DFT results

w-AlN:B with B at 16.7% of cation sites, single-domain (0001) epitaxial film, +2% biaxial strain, alloy modeled by one Al₄₀B₈N₄₈ SQS
functional: DFT-PBEsol
remark: not checked against measurements
e33 piezoelectric coefficient: 1.97 C m⁻²
e31 piezoelectric coefficient: -0.44 C m⁻²
e15 piezoelectric coefficient: 0.04 C m⁻²
piezoelectric modulus e31,f of a laterally clamped film: -1.14 C m⁻²

amorphous InGaZnO_x (In/Ga/Zn molar ratio 1/4/1), Ga atom (bonded to 4 O; 2.46 Å from the defect) at an O vacancy holding two H (charge 0; as two H on metals; the missing O was bonded to 1 In and 2 Ga; nearest metals Ga at 2.1 Å, Ga at 2.4 Å, In at 2.5 Å, Ga at 2.9 Å and Ga at 3.3 Å)
functional: DFT-r2SCAN
remark: such values missed their lab check; a learned potential made the glass
⁷¹Ga NMR quadrupolar coupling parameter C_Q: 27.2 MHz
EFG asymmetry parameter η: 0.29

amorphous HfO2 with 6.7 OH per nm², HfCl4 adsorbed on a full inhibitor layer of hexanethiol (bound by HexSH + OH* → C6H13S* + H2O; 4.2 per nm²), less one molecule per cell,, 1.19 nm² cell
functional: HSE06-D3(BJ)//r2SCAN+rVV10
remark: not checked against measurements; includes a rearrangement of the surface; one patch of a glass that a learned potential made
molecular adsorption energy (negative if bound): -2.19 eV

dried amorphous SiO2, with strained, exposed Si and 1.4 free OH per nm², C atom (bonded to 3 H and S) of intact adsorbed MeSO3H, coverage 0.69 per nm²
functional: r2SCAN on r2SCAN+rVV10 geometries
remark: one small patch, and a learned potential made the glass; the surface is metastable, as it has a lower form; at best metastable, as a reacted form is lower
Bader charge on C in the ground state: -0.21 e
Bader atomic charge q(C) in the core-hole final state, hole charge counted: -1.22 e
number of electrons gained by the adsorbate on core-hole formation from Bader analysis, which overestimates the charge transfer: 0.09

reaction AlH(N(CH3)2)2* → Al(N(CH3)2)2* + H* on Al-terminated γ-TiAl(110)
functional: rev-vdW-DF2
Al-H bond length in the transition state (breaking bond): 2.21 Å
imaginary frequency of the transition state (magnitude, rigid slab): 568 cm^-1
net Bader charge of the adsorbate at the transition state: -1.69 e
ZPE correction to the forward barrier: -0.10 eV

pristine W(110), ordered monolayer of the amine C8H19N (R-NH2 → RNH2*, R = octyl)
functional: r2SCAN+rVV10 on rev-vdW-DF2 geometries
remark: not checked against measurements; a small difference, which magnifies errors
grafting energy per additional molecule between grafting densities of 3.54 and 4.04 nm⁻² (negative = favourable): -1.3 eV
grafting energy per additional molecule between grafting densities of 4.04 and 4.72 nm⁻² (negative = favourable): -1.3 eV

interstitial H₂ in amorphous InGaZnO_x (In:Ga:Zn = 2:1:1), void-adjacent site average
functional: DFT-HSE06
remark: a learned potential made the glass; not checked against measurements
lowest activation energy Ea for single-step conversion of H₂ to an M–H/OH pair at net charge 0: 0.53 eV
lowest activation barrier ΔE‡ for single-step H₂ migration (charge 0): 0.97 eV

Si₀.₅Ge₀.₅(100)-(2×1) with the dangling bond of every dimer atom saturated by one H, O atom (in C5H9O2; bonded to H and C; donating an H bond to O) of reacted acetylacetone (enol) (turned into C5H9O2 (with H from the slab, on Si)), adsorbed at an areal density of 0.82/nm²
functional: PBEsol ΔSCF on r2SCAN+rVV10 geometries
remark: one random arrangement of the alloy; other products may be lower
EB(O 1s) (adsorbate-free surface E_vac = 0, calibrated to one experimental line): 537.35 eV